## TiFeO4 in C222, no. 21, +1.5% uniaxial deformation along [110]
PBE results
net magnetization: 0.00 μ_B/atom

## Cs6FeGe2O8 in P-1, no. 2
r2SCAN results
net magnetization: 0.23 μ_B/atom

## Mo3Fe3Ge2 in Pmmm, no. 47
PBE results
net magnetization: 0.75 μ_B/atom

## PdCoOTe in R3m, no. 160
PBEsol results
net magnetization: 0.58 μ_B/atom

## Sr2FeTaO6 in P4/mmm, no. 123, -0.8% uniaxial deformation along [100]
r2SCAN results
net magnetization: 0.47 μ_B/atom

## Zn4FeGaO7 in P63/mmc, no. 194
r2SCAN results
net magnetization: 0.39 μ_B/atom

## MnFeNi in I4mm, no. 107, +2.25% uniaxial deformation along [001]
PBE results
remark: not the ground state
net magnetization: 1.26 μ_B/atom

## LaCo2P2 in I4/mmm, on the lattice of LaCo2B2
PBE results
net magnetization: 0.09 μ_B/atom
experiment: unstrained LaCo2P2 (tetragonal, I4/mmm): saturation moment per atom = 0.156 μB (magnetic measurement)

## VWO5 in I4mm, on the lattice of HfWO5
PBE results
net magnetization: 0.14 μ_B/atom

## V2WMoS8 in P-6m2, no. 187, biaxially strained by -3% in the (0001) plane, cell otherwise fixed
PBE+D3(BJ) results
net magnetization: 0.09 μ_B/atom

## Na2CoNiF6 in C2, no. 5
r2SCAN results
net magnetization: 0.00 μ_B/atom

## FeIr2Ni in P-6m2, no. 187
PBE results
net magnetization: 0.36 μ_B/atom

## Sr3CdIrO6 in R-3c, no. 167, under biaxial strain of +1.6% in the (0001) plane
r2SCAN results
net magnetization: 0.09 μ_B/atom

## Ti2VMn2Zn3 in Amm2, +3% biaxial strain in the (001) plane, other dimensions held
PBEsol results
remark: doubtful
net magnetization: 0.48 μ_B/atom

## WCo2Al in Fm-3m, no. 225, ferromagnetic (001) sheets with alternating magnetization
SCAN results
net magnetization: 0.00 μ_B/atom

## lepidocrocite (HFeO2) in Cmcm, no. 63
LDA results
remark: not the ground state
net magnetization: 1.13 μ_B/atom